Calculated properties

formula  space group  case  theory  surface energy [J/m2]
CeBi6O12  P1  (111) surface  DFT-r2SCAN  0.6
Sm4Ti3O12  R-3  (11-23) surface  DFT-r2SCAN  1.3
Nb2B  P42/mnm  (100) surface  DFT-r2SCAN  2.7
CaYZn4  Immm  (031) surface  DFT-r2SCAN  1.1
FeNiBe2  P4/mmm  (110) surface  DFT-r2SCAN  2.7
AsLiO4Sr  P6_3  (10-11)-oriented surface, another termination  DFT-r2SCAN  0.7
AlCu2GaSe4  I-4  (101)-oriented surface  DFT-r2SCAN  0.5
Bi2CaNa4  R-3m  (10-11)-oriented surface  r²SCAN+rVV10  0.5